- 3C-silicon carbide in F-43m: LDA relative energy E_rel (reference: R3m structure) 0.51 meV per atom